First-principles data

Pd2Au8Ag [C2/m], (110) surface, 7.8 Å film; EAM (force field); specific surface energy 1.26 J/m2
LiCoSO4F [P-1]; HSE06; calculated largest spacing between adjacent energy levels near the Fermi level 4.838 eV; calculated gap between the highest occupied and lowest unoccupied levels 4.838 eV; maximum spin magnetic moment on a single atom 2.723 μ_B
ZrWMo2S8 [P3m1]; r2SCAN+rVV10; lattice parameter along the a axis 3.264 Å; c-axis length 24.81 Å
Ba₃Hf₂VO₉ [P3̄m1, no. 164], neutral interstitial Hf (Hfᵢ), 30-atom cell; HSE06; spin polarization near the Fermi level -0.31 %; net spin magnetic moment per cell 4 μ_B; maximum spin magnetic moment on a single atom 1.863 μ_B
WC-type NbN [P-6m2], Sb substituting for Nb, 1 in 18; r2SCAN+SOC (remark: doubtful: it includes the strain energy of another functional's geometry); ΔE_sub 5.81 eV
RhAuIn₄(101) slab [P4/mmm, no. 123], 3.7 Å film; PBEsol; DOS within ~0.2 eV of EF 0.643 states/eV per atom
Cu2Sb2Se5 [C2/m], sheet, 2 layers; HSE06+D3(BJ); DOS within ~0.2 eV of EF 0.441 states/eV per atom
PtN2 [Pa-3]; r2SCAN-L; calculated largest spacing between adjacent energy levels near the Fermi level 1.354 eV; calculated gap between the highest occupied and lowest unoccupied levels 1.354 eV